crystal	space group	case	method	result
Zr₂Ti₂VN₅	R-3m	+1.6% biaxial strain in the (0001) plane	GGA-PBEsol	unit cell dimension a 3.111 Å; length of lattice vector c 36.90 Å; density 6.429 g cm⁻³; average nearest-neighbor distance 2.163 Å; distance from vanadium to the closest atom in its first coordination shell 2.114 Å; distance from V to its farthest first-shell neighbor 2.114 Å
Fe12Pt3Pd	I4/mmm	-1% uniaxial strain along [001]	GGA-PBEsol	mean ε_trans 0.456 %